Simulation summary

At the r2SCAN level, Li₄Sr₄BiSb₃ in No. 107 (remark: doubtful) shows an effective mass of electrons of 0.54 mₑ.

At the HSEsol level, a two-dimensional structure of ordered W₀.₅Mo₀.₅S₂ in No. 7 (1-layer) shows an effective mass of electrons of 0.35 mₑ.

At the LAK level, SrCaTa₂N₂O₄ in No. 6 shows an effective mass of electrons of 0.83 mₑ.

At the vdW-DF-C09 level, SiBiTe₃ in No. 162 shows an effective mass of electrons of 0.18 mₑ.

According to r2SCAN, CaMg₅Se₆ in No. 12 has an effective mass of electrons of 0.36 mₑ.

According to PBEsol, K₄Ba₄Hg₄BiSb₃ in No. 215 has an effective mass of electrons of 0.18 mₑ.

According to r2SCAN, K2HgCl4 in C2/m has an effective mass of electrons of 0.51 mₑ.

According to r2SCAN+D3(BJ), a two-dimensional structure of Bi₂Sb₄SeTe₈ in No. 8 (1-layer) has an effective mass of electrons of 0.12 mₑ.

At the LDA level, Cs₂PbF₂Cl₂ in No. 139 shows an effective mass of electrons of 0.52 mₑ.

At the LDA level, K₃ScH₆ in No. 12 shows an effective mass of electrons of 0.81 mₑ.

According to r2SCAN+D4, Ca₂LuSbO₆ in No. 148 has an effective mass of electrons of 0.41 mₑ.

At the mBJ level, Na₃Sr₃AsSb₂ in No. 189 shows an effective mass of electrons of 0.37 mₑ.